First-principles data

r2SCAN+rVV10 gives a (1 0 3)-oriented surface of tetragonal Sr10Bi4O3 in I4/mmm, No. 139 (outermost layer half a layer of Sr, subsurface SrO) a work function of 2.47 eV.
r²SCAN gives a (1 0 0)-oriented surface of monoclinic NiGe in C2/m, No. 12 (outermost layer Ge, subsurface 2 Ni) a work function of 4.82 eV.
r²SCAN predicts that a (0 1 0)-oriented surface of triclinic ordered NiGe0.125Si0.875 in P-1, No. 2 (outermost layer Ni, subsurface Si, Ni, Si and Ge) has a work function of 4.79 eV.
r²SCAN gives the (010) surface of CrB-type YGe in Cmcm (ending in Y over Ge) a work function of 2.48 eV.
r²SCAN predicts that a (10-11)-oriented surface of trigonal Sr2CuZnO2Se2 in P3m1, No. 156 (outermost layer O, subsurface Sr) has a work function of 3.35 eV.
r²SCAN predicts that the (010) surface of ε-Cu3Sn in Pmmn (ending in CuSn over 2 Cu) has a work function of 4.34 eV.
r²SCAN gives a (0 0 1)-oriented surface of tetragonal Pt5ZnAs in P4/mmm, No. 123 (outermost layer half a layer of As, subsurface 2 Pt) a work function of 5.26 eV.
r²SCAN predicts that a (10-10)-oriented surface of trigonal Ca9Sn3O2 in P-3m1, No. 164 (outermost layer CaSn, subsurface 2 Ca) has a work function of 3.21 eV.
r²SCAN predicts that a (1 0 0)-oriented surface of cubic Mn3AlC in Pm-3m, No. 221 (outermost layer Mn2C, subsurface MnAl) has a work function of 4.42 eV.
r²SCAN predicts that the (110) surface of ScRh3 in Pm-3m (ending in half a plane of Rh over ScRh) has a work function of 4.21 eV.
r²SCAN gives a (1 1 1)-oriented surface of rocksalt LuSe (outermost layer Lu, subsurface Se) a work function of 3.90 eV.
r²SCAN gives a (0 1 0)-oriented surface of orthorhombic TaIr2Ge2 in Pnnm, No. 58 (outermost layer Ge, subsurface Ir) a work function of 4.82 eV.
r²SCAN predicts that a (1 0 0)-oriented surface of orthorhombic FeAlSi2 in Cmcm, No. 63 (outermost layer FeAlSi2, subsurface FeAlSi2) has a work function of 4.86 eV.
r²SCAN predicts that a (1 0 1)-oriented surface of tetragonal CrMnAl in I4mm, No. 107 (outermost layer Mn, subsurface Cr) has a work function of 3.97 eV.
r²SCAN gives a (0001)-oriented surface of hexagonal LiYGa4 in P-6m2, No. 187 (outermost layer half a layer of Li, subsurface Ga) a work function of 3.36 eV.
r²SCAN gives the (100) surface of YCu4Al8 in I4/mmm (ending in half a plane of Al over Al and 4 Cu) a work function of 4.48 eV.
r²SCAN gives a (0 0 1)-oriented surface of tetragonal FeCoAl2 in I4/mmm, No. 139 (outermost layer 2 Al, subsurface FeCo) a work function of 3.48 eV.
r²SCAN predicts that a (1 1 0)-oriented surface of cubic CuCo4GaS8 in F-43m, No. 216 (outermost layer half a layer of S, subsurface CuCo2GaS4) has a work function of 5.58 eV.
r²SCAN predicts that a (1 1 0)-oriented surface of tetragonal HfV2 in I4122, No. 98 (outermost layer half a layer of Hf, subsurface 2 V) has a work function of 3.57 eV.
r²SCAN gives a (2 1 0)-oriented surface of tetragonal Mg2Ir5GaB2 in P4/mbm, No. 127 (outermost layer Mg, subsurface 2 Ir (out of Ir3Ga) and Mg) a work function of 4.62 eV.
r²SCAN gives a (1 0 0)-oriented surface of orthorhombic TmPtSi in Pnma, No. 62 (outermost layer Si, subsurface Pt) a work function of 5.01 eV.
r²SCAN predicts that the (001) surface of Eu5Sn3H in I4/mcm (ending in half a plane of SnH over 2 Eu) has a work function of 3.44 eV.
r²SCAN predicts that a (10-10)-oriented surface of hexagonal Y3NiPt2Zn3 in P-62m, No. 189 (outermost layer half a layer of Zn, subsurface YNiZn) has a work function of 3.56 eV.
r2SCAN+rVV10 predicts that a (1 0 1)-oriented surface of tetragonal Ba2Bi in I4/mmm, No. 139 (outermost layer Ba, subsurface Bi) has a work function of 2.23 eV.